r2SCAN+rVV10 run on clean (110)-oriented GaSb surface, reaction Zn(CH3)2(g) → ZnCH3* + CH3* (dissociative adsorption; ZnCH3 goes to the Sb atom and CH3 to the Ga atom) at two bonded surface atoms (bare Ga and bare Sb), cell cross-section 1.58 nm² parallel to the surface finished: Bader atomic charge Q(Sb) of the reacting atom in the transition-state structure = -0.42 e, Bader atomic charge Q(Ga) of the reacting atom in the transition-state structure = 0.47 e, Bader atomic charge Q(Zn) of the reacting atom in the transition-state structure = 0.77 e, Bader atomic charge Q(C) of the reacting atom in the transition-state structure = -0.50 e